First-principles data

H-covered Si(001)-2×1, strained by +3.0% in its plane, neutral P atom on Si's site, 2.51 nm² cell / r²SCAN+rVV10 / mean bond length ⟨d(P–host)⟩ for P at a site in the 6th atomic layer: 2.37 Å / mean length of the P atom's bonds to the host (in the ninth atomic layer): 2.37 Å / mean length of the P atom's bonds to the host (in the top atomic layer, without that site's H): 2.34 Å